Computed values

Compound; Symmetry; Theory; Result
YAu3; Fm-3m, no. 225; DFT (r2SCAN); "ε_2 at 3 eV excluding the intraband (Drude) term 2.7; ε_2 at 5 eV excluding the intraband (Drude) term 6.5"
FeNiCu; Imm2, no. 44; DFT (r2SCAN); "ε_2 at 0.5 eV excluding the intraband (Drude) term 13; ε_2 at 0.75 eV excluding the intraband (Drude) term 15; ε_2 at 1 eV excluding the intraband (Drude) term 21; ε_2 at 1.25 eV excluding the intraband (Drude) term 19; ε_2 at 1.5 eV excluding the intraband (Drude) term 21; ε_2 at 2 eV excluding the intraband (Drude) term 24"
Sr6AgAu5; Cmmm, no. 65; DFT (r2SCAN); "ε_2 at 0.5 eV excluding the intraband (Drude) term 8.2; ε_2 at 0.75 eV excluding the intraband (Drude) term 4.7; ε_2 at 1 eV excluding the intraband (Drude) term 4.3; ε_2 at 1.25 eV excluding the intraband (Drude) term 4.7; ε_2 at 1.5 eV excluding the intraband (Drude) term 4.5; ε_2 at 2 eV excluding the intraband (Drude) term 4.9"
Mn5Ga2Si; I4/mmm, no. 139; DFT (r2SCAN); "ε_2 at 0.5 eV excluding the intraband (Drude) term 45; ε_2 at 0.75 eV excluding the intraband (Drude) term 40; ε_2 at 1 eV excluding the intraband (Drude) term 28; ε_2 at 1.25 eV excluding the intraband (Drude) term 22; ε_2 at 1.5 eV excluding the intraband (Drude) term 20; ε_2 at 2 eV excluding the intraband (Drude) term 21"
LaMg6In4; P-6m2, no. 187; DFT (r2SCAN); "ε_2 at 3 eV excluding the intraband (Drude) term 13; ε_2 at 5 eV excluding the intraband (Drude) term 2.7"
SrPd2As2; I4/mmm, no. 139; DFT (r2SCAN); "ε_2 at 3 eV excluding the intraband (Drude) term 7.9; ε_2 at 5 eV excluding the intraband (Drude) term 6.6"
Ca2Ru2Si2B; C2/m, no. 12; DFT (r2SCAN); "ε_2 at 3 eV excluding the intraband (Drude) term 11; ε_2 at 5 eV excluding the intraband (Drude) term 6.7"
Ni12Sn3Bi; P4/mmm, no. 123; DFT (r2SCAN); "ε_2 at 3 eV excluding the intraband (Drude) term 8.9; ε_2 at 5 eV excluding the intraband (Drude) term 9.5"
ZnSbF6; R-3; DFT (r2SCAN); "ε_2 at 0.5 eV excluding the intraband (Drude) term 0.00; ε_2 at 0.75 eV excluding the intraband (Drude) term 0.00; ε_2 at 1 eV excluding the intraband (Drude) term 0.00; ε_2 at 1.25 eV excluding the intraband (Drude) term 0.00; ε_2 at 1.5 eV excluding the intraband (Drude) term 0.00; ε_2 at 2 eV excluding the intraband (Drude) term 0.00"
YFe2Al2C; P4/mmm, no. 123; DFT (r2SCAN); "ε_2 at 3 eV excluding the intraband (Drude) term 11; ε_2 at 5 eV excluding the intraband (Drude) term 9.1"
RhCu; Pmmn, no. 59; DFT (r2SCAN); "ε_2 at 3 eV excluding the intraband (Drude) term 14; ε_2 at 5 eV excluding the intraband (Drude) term 5.5"
NiZn15; P-6m2; DFT (r2SCAN); "ε_2 at 3 eV excluding the intraband (Drude) term 25; ε_2 at 5 eV excluding the intraband (Drude) term 2.9"
BaCaPt10; Pmmm, no. 47; DFT (r2SCAN); "ε_2 at 3 eV excluding the intraband (Drude) term 11; ε_2 at 5 eV excluding the intraband (Drude) term 5.8"
Sc6NiP2; P-62m, no. 189; DFT (r2SCAN); "ε_2 at 0.5 eV excluding the intraband (Drude) term 31; ε_2 at 0.75 eV excluding the intraband (Drude) term 28; ε_2 at 1 eV excluding the intraband (Drude) term 27; ε_2 at 1.25 eV excluding the intraband (Drude) term 21; ε_2 at 1.5 eV excluding the intraband (Drude) term 23; ε_2 at 2 eV excluding the intraband (Drude) term 11"
PuCo2Si2; I4/mmm; DFT (r2SCAN); "ε_2 at 0.5 eV excluding the intraband (Drude) term 22; ε_2 at 0.75 eV excluding the intraband (Drude) term 38; ε_2 at 1 eV excluding the intraband (Drude) term 45; ε_2 at 1.25 eV excluding the intraband (Drude) term 43; ε_2 at 1.5 eV excluding the intraband (Drude) term 31; ε_2 at 2 eV excluding the intraband (Drude) term 20"
IrGa2; Cmcm, no. 63; DFT (r2SCAN); "ε_2 at 0.5 eV excluding the intraband (Drude) term 12; ε_2 at 0.75 eV excluding the intraband (Drude) term 11; ε_2 at 1 eV excluding the intraband (Drude) term 12; ε_2 at 1.25 eV excluding the intraband (Drude) term 14; ε_2 at 1.5 eV excluding the intraband (Drude) term 13; ε_2 at 2 eV excluding the intraband (Drude) term 12"